Within r²SCAN+rVV10, Mg₄O₃(OH)₂ (P-3m1) is found to have a density of 3.18 g/cm³, an energy relative to the most stable decomposition products of 13 meV/atom and an energy of cohesion of 4.88 eV/atom.
K₃NS₂O₆·H₂O (P-1) was studied in diffusion Monte Carlo on cohesion (with LDA's fixed nodes, against r²SCAN), where its DMC correction to E_coh equals -0.09 eV/atom.
Within r²SCAN, Zr₂Ir₆B (Fm-3m) is found to have a density of 17.01 g/cm³, an energy relative to the most stable decomposition products of -131 meV/atom, an energy of cohesion of 7.59 eV/atom and an electronic DOS g(E_F) of 0.36 per eV per atom.
Tl₃OCl (P6₃/mmc) was studied in r²SCAN+rVV10, where its density equals 8.68 g/cm³, its energy relative to the most stable decomposition products equals 34 meV/atom and its energy of cohesion equals 3.10 eV/atom.